Relaxed structures from a DFT study of As on Al's site at the As core of the 30° Shockley partial in AlAs (F-43m)

They can include metastable forms and reference structures, such as a clean host or a free molecule. Learned potentials proposed many of the starting structures, and made any amorphous part.

The defect in the dipole's cell (Al287As289, charge +2, net moment 2 μB), relaxed in r2SCAN:
576
Lattice="21.4726 -19.6914 0.9582 20.3661 19.6914 -0.876 0 0 16.0645" pbc="T T T"
As 12.513 9.416 -0.376
Al 14.849 10.229 -0.256
Al 28.762 10.211 -0.306
As 17.215 6.139 -0.204
As 24.184 6.135 -0.171
Al 26.492 6.947 -0.225
Al 19.539 6.951 -0.17
As 19.51 9.409 -0.186
As 26.455 9.408 -0.229
Al 21.828 10.223 -0.179
As 14.874 12.695 -0.233
Al 17.207 13.51 -0.157
Al 24.133 13.503 -0.172
As 21.947 2.858 -0.089
Al 17.287 3.685 -0.136
Al 24.255 3.678 -0.112
As 21.826 12.682 -0.145
As 17.272 15.972 -0.071
As 24.16 15.959 -0.098
Al 15.245 0.412 0.037
Al 22.075 0.403 0.034
Al 19.604 16.808 -0.045
As 12.994 -0.477 0.124
Al 26.912 -2.865 0.231
Al 13.063 -2.937 0.272
As 29.343 -6.956 0.385
As 10.733 -6.343 0.449
As 31.691 -3.602 0.378
Al 31.67 -6.093 0.478
As 10.767 -3.891 0.481
As 8.267 -7.023 0.635
Al 6.084 -2.893 0.717
Al 34.046 -2.835 0.817
As 6.151 -0.427 0.852
Al 3.909 0.448 0.957
As 41.272 -0.42 1.057
Al 38.974 0.416 1.114
As 34.226 -0.38 1.201
As 4.24 2.887 1.204
Al 6.602 3.68 1.27
As 6.658 6.14 1.372
Al 34.561 3.765 1.469
As 34.591 6.212 1.506
Al 9.002 6.931 1.554
Al 11.347 10.26 1.61
As 11.441 2.807 1.664
As 32.251 3.033 1.651
As 13.706 6.134 1.709
Al 29.951 7.005 1.66
As 29.934 9.458 1.685
As 9.609 -0.649 1.757
Al 13.764 3.676 1.785
Al 27.715 3.69 1.838
As 20.705 6.134 1.846
As 27.66 6.15 1.777
Al 23.02 6.947 1.838
Al 16.037 6.953 1.79
As 16.02 9.414 1.765
As 22.985 9.404 1.826
Al 18.347 10.228 1.82
Al 25.295 10.215 1.793
As 25.261 12.671 1.83
As 18.46 2.863 1.894
As 25.419 2.861 1.901
Al 20.778 3.678 1.908
As 18.36 12.69 1.854
Al 20.68 13.511 1.874
Al 23.05 16.808 1.939
As 23.26 -0.421 2.045
As 30.105 -0.426 1.971
Al 25.562 0.405 2.017
As 20.734 15.971 1.957
As 16.312 -0.41 2.102
Al 11.793 0.395 2.055
Al 18.618 0.414 2.057
As 18.762 -16.814 2.199
Al 21.08 -15.983 2.163
As 21.147 -13.524 2.242
Al 21.152 -6.145 2.249
As 21.087 -3.689 2.181
Al 16.46 -2.86 2.208
Al 23.404 -2.875 2.187
Al 32.245 0.673 2.234
Al 16.539 -12.686 2.3
Al 23.471 -12.706 2.252
As 16.54 -10.23 2.325
As 23.496 -10.245 2.28
Al 18.858 -9.418 2.28
Al 25.824 -9.432 2.325
As 18.833 -6.961 2.264
As 25.817 -6.97 2.297
Al 14.229 -6.137 2.329
As 14.151 -3.693 2.314
As 28.103 -3.688 2.278
Al 30.429 -2.848 2.323
Al 11.888 -9.471 2.448
Al 28.145 -6.151 2.369
Al 9.531 -3.034 2.443
As 30.497 -10.282 2.469
As 32.84 -6.95 2.515
As 11.911 -6.989 2.555
Al 7.178 -6.182 2.685
Al 35.183 -6.165 2.724
As 7.223 -3.745 2.686
Al 7.501 0.405 2.742
As 35.24 -3.7 2.806
Al 37.595 -2.889 2.903
As 2.839 -0.421 2.972
Al 0.546 0.423 3.026
As 37.822 -0.432 3.104
Al 35.535 0.39 3.187
As 7.825 2.815 3.264
As 35.676 2.866 3.434
Al 33.434 7.007 3.532
Al 10.192 3.588 3.606
As 10.184 6.071 3.59
As 12.513 9.414 3.641
Al 31.127 3.837 3.681
As 31.104 6.267 3.666
Al 12.512 6.938 3.695
Al 28.769 10.242 3.713
As 14.946 2.858 3.833
As 28.881 2.869 3.836
As 17.211 6.134 3.813
As 24.19 6.137 3.844
Al 19.536 6.949 3.847
Al 26.496 6.958 3.79
As 19.511 9.409 3.83
As 26.466 9.416 3.787
Al 14.847 10.232 3.763
Al 21.829 10.226 3.839
As 14.867 12.7 3.787
As 21.95 2.858 3.925
Al 17.279 3.678 3.884
Al 24.254 3.679 3.903
As 21.829 12.688 3.875
Al 17.2 13.51 3.865
Al 24.137 13.514 3.859
As 24.204 15.977 3.921
Al 22.102 0.405 4.043
Al 28.976 0.396 3.994
As 17.256 15.972 3.955
Al 19.586 16.805 3.977
As 19.802 -0.417 4.058
As 26.688 -0.424 4.059
Al 15.092 0.415 4.079
As 22.224 -16.809 4.165
Al 17.615 -15.986 4.222
Al 24.555 -15.98 4.177
As 17.614 -3.693 4.212
As 24.58 -3.697 4.217
Al 19.924 -2.871 4.181
As 12.752 -0.423 4.194
As 17.674 -13.523 4.294
As 24.63 -13.522 4.263
Al 19.992 -12.702 4.257
Al 26.964 -12.711 4.327
As 20.007 -10.242 4.286
As 26.999 -10.246 4.345
Al 15.385 -9.427 4.343
Al 22.33 -9.425 4.284
As 15.354 -6.974 4.333
As 22.313 -6.966 4.265
Al 24.638 -6.155 4.292
Al 17.673 -6.147 4.27
Al 12.965 -2.87 4.309
Al 26.901 -2.874 4.254
As 13.07 -10.235 4.433
As 29.346 -6.952 4.4
As 31.705 -3.601 4.391
Al 29.333 -9.43 4.452
Al 10.651 -6.114 4.529
Al 31.675 -6.094 4.492
As 10.648 -3.641 4.522
As 8.379 -6.994 4.631
Al 6.152 -2.885 4.747
Al 34.077 -2.866 4.815
As 6.431 -0.427 4.824
Al 4.087 0.419 4.944
Al 32.255 0.674 4.963
As 41.213 -0.422 5.09
As 34.4 -0.437 5.211
Al 38.922 0.418 5.154
As 4.267 2.873 5.211
Al 6.617 3.675 5.269
As 6.666 6.138 5.375
Al 34.578 3.766 5.462
As 34.594 6.214 5.52
Al 9.007 6.933 5.562
Al 11.348 10.263 5.625
As 11.399 2.792 5.706
As 32.282 3.01 5.652
As 13.696 6.121 5.73
Al 29.945 7.016 5.694
As 29.935 9.46 5.703
Al 13.744 3.658 5.812
Al 27.707 3.693 5.83
As 27.656 6.151 5.791
Al 16.031 6.946 5.807
As 16.017 9.408 5.78
As 22.987 9.404 5.842
Al 18.345 10.224 5.836
Al 25.297 10.215 5.807
As 25.283 12.67 5.845
As 18.465 2.863 5.907
As 25.412 2.86 5.916
Al 20.781 3.678 5.922
As 20.708 6.134 5.861
Al 23.022 6.947 5.852
As 18.36 12.686 5.869
Al 20.679 13.51 5.891
Al 23.054 16.814 5.943
As 30.266 -0.371 5.985
Al 18.63 0.412 6.04
As 20.739 15.971 5.965
As 16.331 -0.418 6.055
As 23.242 -0.424 6.076
Al 25.537 0.404 6.053
As 18.75 -16.812 6.218
Al 21.07 -15.981 6.182
As 21.083 -3.691 6.203
Al 16.449 -2.87 6.208
Al 23.4 -2.877 6.206
As 21.143 -13.522 6.258
Al 16.54 -12.682 6.316
Al 23.467 -12.698 6.269
As 16.536 -10.228 6.346
As 23.497 -10.239 6.295
Al 18.853 -9.418 6.298
Al 25.826 -9.426 6.342
As 18.825 -6.961 6.282
As 25.825 -6.963 6.312
Al 14.191 -6.163 6.343
Al 21.145 -6.147 6.266
As 14.148 -3.71 6.285
As 28.125 -3.671 6.29
Al 30.452 -2.813 6.33
Al 11.659 0.398 6.276
Al 11.89 -9.455 6.446
As 11.887 -7.008 6.434
Al 28.154 -6.139 6.384
As 30.499 -10.281 6.482
As 32.838 -6.948 6.533
Al 7.218 -6.212 6.665
Al 35.179 -6.158 6.748
As 7.225 -3.767 6.733
Al 9.524 -2.996 6.653
As 35.226 -3.69 6.845
Al 37.579 -2.877 6.93
As 2.868 -0.412 6.921
Al 0.57 0.424 6.998
Al 7.363 0.449 6.965
As 37.756 -0.415 7.155
As 9.539 -0.593 7.259
Al 35.462 0.454 7.269
As 7.781 2.864 7.304
As 35.665 2.906 7.461
Al 33.429 7.008 7.548
Al 10.167 3.614 7.636
As 10.175 6.089 7.61
Al 31.116 3.761 7.675
As 31.115 6.212 7.673
Al 12.509 6.944 7.711
As 12.513 9.418 7.657
Al 28.762 10.236 7.724
As 14.97 2.862 7.845
As 28.854 2.89 7.844
As 17.218 6.144 7.828
Al 26.491 6.949 7.807
As 19.512 9.411 7.847
As 26.462 9.405 7.803
Al 14.849 10.23 7.777
As 14.874 12.696 7.8
As 21.946 2.856 7.944
Al 17.29 3.69 7.896
Al 24.254 3.677 7.92
As 24.184 6.133 7.861
Al 19.542 6.954 7.862
Al 21.83 10.225 7.854
As 21.83 12.684 7.89
Al 17.205 13.511 7.878
Al 24.139 13.502 7.864
As 24.165 15.96 7.936
Al 29.037 0.446 7.95
As 17.271 15.973 7.962
Al 19.603 16.809 7.989
As 19.765 -0.414 8.081
As 26.743 -0.412 8.054
Al 15.245 0.422 8.07
Al 22.073 0.402 8.066
As 22.231 -16.809 8.173
Al 17.616 -15.981 8.244
Al 24.562 -15.981 8.182
As 17.597 -3.687 8.228
As 24.59 -3.691 8.23
Al 19.91 -2.868 8.197
As 12.998 -0.456 8.157
As 17.675 -13.52 8.311
As 24.632 -13.523 8.27
Al 19.993 -12.7 8.275
Al 26.969 -12.719 8.337
As 20.011 -10.241 8.3
Al 22.332 -9.424 8.301
As 15.345 -6.964 8.348
As 22.32 -6.965 8.277
Al 24.644 -6.151 8.305
Al 17.661 -6.144 8.288
Al 13.019 -2.915 8.31
Al 26.912 -2.866 8.263
As 27 -10.252 8.359
As 13.053 -10.228 8.45
Al 15.371 -9.421 8.361
As 29.344 -6.955 8.417
As 31.691 -3.602 8.411
Al 29.333 -9.434 8.467
Al 10.738 -6.302 8.487
Al 31.671 -6.092 8.51
As 10.782 -3.893 8.503
As 8.4 -7.013 8.636
Al 6.093 -2.893 8.751
Al 34.046 -2.835 8.85
As 6.147 -0.424 8.886
Al 3.907 0.45 8.991
As 41.272 -0.419 9.09
Al 38.974 0.417 9.147
As 34.227 -0.38 9.233
As 4.237 2.89 9.237
Al 6.596 3.691 9.304
As 6.656 6.149 9.405
Al 34.562 3.764 9.501
As 34.591 6.209 9.537
Al 9.002 6.934 9.587
Al 11.347 10.261 9.643
As 11.443 2.822 9.696
As 32.25 3.034 9.685
As 13.708 6.141 9.742
Al 29.95 7.009 9.691
As 29.939 9.455 9.71
As 9.598 -0.604 9.789
Al 13.767 3.684 9.816
As 27.661 6.148 9.808
Al 16.04 6.957 9.823
As 16.021 9.417 9.798
Al 25.302 10.22 9.818
As 18.461 2.864 9.926
As 25.418 2.86 9.933
Al 20.778 3.679 9.94
Al 27.714 3.69 9.87
As 20.707 6.135 9.878
Al 23.022 6.949 9.869
As 22.991 9.407 9.858
Al 18.348 10.23 9.852
As 18.361 12.691 9.887
As 25.297 12.676 9.853
Al 20.682 13.511 9.906
As 30.106 -0.426 10.005
Al 25.562 0.405 10.048
As 20.735 15.972 9.989
Al 23.051 16.808 9.969
As 16.313 -0.412 10.132
As 23.26 -0.421 10.077
Al 11.79 0.412 10.083
Al 18.618 0.414 10.088
As 18.762 -16.813 10.231
Al 21.079 -15.983 10.195
As 21.088 -3.689 10.211
Al 16.45 -2.865 10.237
Al 23.405 -2.875 10.218
As 21.147 -13.523 10.273
Al 16.538 -12.685 10.332
Al 23.471 -12.705 10.284
As 23.495 -10.245 10.311
Al 18.856 -9.419 10.31
As 18.84 -6.962 10.285
As 25.817 -6.971 10.329
Al 21.155 -6.145 10.276
As 14.149 -3.703 10.332
As 28.103 -3.688 10.31
Al 32.246 0.674 10.264
As 16.54 -10.231 10.353
Al 25.824 -9.433 10.357
Al 14.193 -6.158 10.367
Al 28.145 -6.151 10.401
Al 9.557 -3.003 10.419
Al 30.429 -2.849 10.356
As 30.497 -10.279 10.502
Al 11.894 -9.453 10.486
As 11.892 -7.005 10.508
As 32.84 -6.949 10.548
Al 7.234 -6.201 10.65
As 7.253 -3.752 10.704
Al 35.182 -6.164 10.757
As 35.24 -3.699 10.839
Al 7.498 0.423 10.769
Al 37.594 -2.888 10.936
As 2.838 -0.42 11.006
As 37.822 -0.431 11.137
Al 0.546 0.424 11.06
Al 35.536 0.391 11.219
As 7.82 2.827 11.297
As 35.676 2.867 11.467
Al 10.19 3.592 11.638
As 10.184 6.074 11.624
Al 33.438 6.999 11.566
Al 31.126 3.839 11.714
As 31.104 6.27 11.698
Al 12.512 6.939 11.728
As 12.513 9.415 11.674
Al 28.775 10.245 11.729
As 17.212 6.136 11.845
Al 26.498 6.961 11.819
As 26.471 9.418 11.815
Al 14.847 10.233 11.795
As 14.867 12.7 11.819
As 14.947 2.86 11.864
As 28.881 2.87 11.869
Al 17.28 3.679 11.915
Al 24.256 3.681 11.934
As 24.192 6.138 11.876
Al 19.537 6.951 11.879
As 19.513 9.41 11.862
Al 21.832 10.227 11.868
As 21.841 12.689 11.903
Al 17.2 13.51 11.896
Al 24.153 13.512 11.871
As 24.211 15.976 11.947
Al 28.976 0.397 12.027
As 21.951 2.86 11.957
As 17.256 15.972 11.988
Al 19.586 16.805 12.008
As 19.804 -0.415 12.089
As 26.688 -0.424 12.091
Al 15.094 0.415 12.105
Al 22.104 0.407 12.075
As 22.223 -16.808 12.198
Al 24.554 -15.979 12.21
As 17.621 -3.692 12.239
As 24.58 -3.697 12.248
Al 19.928 -2.868 12.211
As 12.755 -0.425 12.217
Al 17.615 -15.986 12.255
As 17.674 -13.523 12.326
As 24.629 -13.521 12.296
Al 19.992 -12.702 12.29
As 20.007 -10.241 12.317
Al 22.33 -9.425 12.316
As 15.39 -6.976 12.341
As 22.314 -6.966 12.296
Al 24.639 -6.155 12.323
Al 17.696 -6.146 12.295
Al 12.971 -2.872 12.318
Al 26.901 -2.873 12.286
Al 26.963 -12.71 12.363
As 26.998 -10.245 12.379
Al 15.392 -9.429 12.374
As 29.345 -6.952 12.434
As 31.704 -3.601 12.424
As 13.079 -10.247 12.46
Al 29.333 -9.43 12.486
Al 10.679 -6.124 12.469
Al 31.674 -6.094 12.525
As 10.654 -3.648 12.519
As 8.4 -6.991 12.647
Al 6.161 -2.89 12.747
Al 34.076 -2.866 12.848
As 6.435 -0.431 12.848
Al 4.09 0.418 12.976
Al 32.254 0.674 12.998
As 41.213 -0.422 13.122
As 34.399 -0.437 13.243
Al 38.922 0.419 13.187
As 4.268 2.872 13.244
Al 6.617 3.673 13.304
As 6.666 6.137 13.411
Al 34.58 3.764 13.497
As 34.597 6.211 13.556
Al 9.006 6.932 13.596
As 11.397 2.781 13.739
As 32.282 3.011 13.685
Al 29.948 7.022 13.726
As 29.94 9.476 13.732
Al 11.347 10.262 13.658
Al 13.742 3.652 13.842
As 13.695 6.117 13.762
As 27.659 6.158 13.822
Al 16.03 6.944 13.838
As 16.017 9.406 13.812
Al 25.298 10.211 13.83
As 18.466 2.865 13.939
As 25.414 2.863 13.948
Al 27.709 3.697 13.862
As 20.708 6.135 13.893
Al 23.023 6.947 13.883
As 22.987 9.404 13.873
Al 18.345 10.224 13.867
As 18.363 12.685 13.898
As 25.281 12.666 13.874
Al 20.683 13.51 13.917
As 30.265 -0.371 14.018
Al 20.782 3.68 13.954
As 20.741 15.971 13.995
Al 23.057 16.813 13.968
As 16.335 -0.414 14.084
As 23.243 -0.422 14.108
Al 18.634 0.415 14.071
Al 25.539 0.407 14.085
Al 21.07 -15.981 14.215
As 21.085 -3.69 14.235
Al 16.466 -2.863 14.235
Al 23.402 -2.876 14.239
As 18.75 -16.812 14.25
As 21.143 -13.521 14.291
Al 16.542 -12.684 14.349
Al 23.467 -12.698 14.302
As 23.496 -10.238 14.328
Al 18.859 -9.417 14.331
As 11.986 -7.017 14.343
As 18.834 -6.96 14.315
As 25.824 -6.962 14.346
Al 21.152 -6.146 14.3
As 14.163 -3.704 14.3
As 28.124 -3.671 14.323
Al 11.663 0.383 14.298
As 16.542 -10.229 14.378
Al 25.826 -9.426 14.376
Al 14.275 -6.145 14.351
Al 28.153 -6.139 14.418
Al 30.451 -2.813 14.363
As 30.499 -10.281 14.515
Al 11.904 -9.475 14.471
As 32.838 -6.948 14.566
Al 7.207 -6.199 14.647
Al 9.512 -3.033 14.628
Al 35.178 -6.159 14.781
As 7.213 -3.767 14.757
As 35.226 -3.69 14.878
Al 37.579 -2.878 14.962
As 2.87 -0.414 14.952
Al 0.571 0.423 15.03
Al 7.373 0.427 14.991
As 37.755 -0.415 15.187
As 9.55 -0.639 15.286
Al 35.462 0.453 15.303
As 7.788 2.845 15.334
As 35.666 2.904 15.495
As 10.175 6.083 15.642
Al 33.431 7.007 15.582
Al 10.169 3.606 15.668
Al 31.116 3.762 15.707
As 31.116 6.215 15.705
Al 12.509 6.94 15.743
As 14.965 2.852 15.878
As 28.855 2.892 15.876
Al 29.036 0.447 15.983
As 19.766 -0.413 16.113
As 26.742 -0.411 16.086
As 22.232 -16.81 16.205
Al 24.564 -15.983 16.214
Al 19.915 -2.866 16.229
Al 17.617 -15.981 16.278
As 17.676 -13.52 16.345
As 24.633 -13.524 16.303
Al 19.994 -12.7 16.308
As 20.012 -10.24 16.335
Al 22.333 -9.423 16.334
As 22.319 -6.964 16.314
Al 17.678 -6.141 16.323
Al 24.643 -6.15 16.339
As 17.601 -3.685 16.261
As 24.59 -3.69 16.263
Al 26.969 -12.721 16.372
As 26.999 -10.253 16.393
Al 15.383 -9.423 16.394
As 15.36 -6.964 16.381
As 13.059 -10.221 16.483
Al 29.332 -9.434 16.5
